Calculated properties

| Formula | Space group | Case | Theory | Remark | Result |
|---|---|---|---|---|---|
| Br3ClCs2Hg(100) surface | Immm, No. 71 | 13.6 Å slab | hybrid DFT (HSE06) | - | ionization energy 5.88 eV |
| Ta-V-Pd compound Ta4V4Pd | Cm, No. 8 | - | PET-OMat-S (machine-learned potential) | - | transverse speed of sound in a polycrystal 2.017 km/s; elastic Debye temperature 269.9 K |
| magnesium zinc oxide (Mg2ZnO3) | P4/mmm, No. 123 | cadmium replacing zinc (Cd_{Zn}), 1 out of 8 | DFT (LDA) | - | theoretical widest gap near the Fermi level 1.771 eV; theoretical gap between filled and empty levels 1.771 eV |
| cesium ruthenium oxide (Cs4RuO4) | I4/m, No. 87 | (100) slab, 4.3 Å slab | DFT (r2SCAN) | not the ground state | largest spin moment on one atom 1.123 μB |